{"formula": "GeSb2Te4", "case": "neutral Sb vacancy defect (Vac_Sb) (site 1 of 2) in a sheet, supercell size: 28 atoms, reference: pure elements", "xc": "LAK", "remark": "doubtful: it includes the strain energy of another functional's geometry", "energy of formation [eV]": 0.40}
{"formula": "(11-20)-oriented PbSnSTe surface", "sg": "R3m", "case": "d_slab = 8.6 Å", "xc": "r²SCAN+rVV10", "remark": "doubtful: it includes the strain energy of another functional's geometry", "surface formation energy [J/m2]": 0.36}
{"formula": "GaAs", "sg": "I-4m2", "case": "neutral F in an interstitial position (F_i), 32-atom supercell at +1% (001) epitaxial strain", "xc": "GGA-PBE", "maximum host-atom displacement [Å]": 0.062}
{"formula": "cubic antiperovskite Ca3NBi", "xc": "GGA-PBE", "bulk modulus K [GPa]": 54}
{"formula": "(110)-oriented rock-salt ScN surface", "sg": "Fm-3m", "case": "d_slab = 7.9 Å", "xc": "AM05", "remark": "doubtful: it includes the strain energy of another functional's geometry", "surface formation energy [J/m2]": 3.08}
{"formula": "Al2NP", "sg": "P3m1", "case": "Ge substituting for N, 1 in 9", "xc": "AM05", "theoretical ε(lowest unoccupied) − ε(highest occupied) [eV]": 0.000}
{"formula": "CdZn3S3Se", "sg": "Cm", "case": "Cl-on-Se substitution (Cl_Se), +1.6% biaxial strain in the (001) plane (indexed on the ordered cell), 1 in 4", "xc": "GGA-PBE", "unit cell dimension a [Å]": 14.88, "unit cell dimension b [Å]": 4.034, "length of lattice vector c [Å]": 6.914, "⟨d⟩ from the doped site to its 4 NNs [Å]": 2.734, "relative change in volume per atom [%]": 1.442}
{"formula": "TiPtSe2Te2", "case": "Bi-on-Te substitution (Bi_Te) (next to 3 Ti) in a sheet, 1 out of 8", "xc": "GGA-PBEsol", "unit cell dimension a [Å]": 3.788, "geometric thickness (center to center of the outermost atoms) [Å]": 8.581, "⟨d⟩ from the doped site to its 3 NNs [Å]": 2.938, "relative change in area per atom [%]": 0.521}